DFT results

* reaction Rh(EtCp)(CO)2(g) + 41/2 O3(g) → Rh(s) + 9 CO2(g) + 41/2 O2(g) + 9/2 H2O(g): ωB97M-V with measured sublimation enthalpies (remark: this method missed its lab check) enthalpy change of the reaction at 298 K -84.01 eV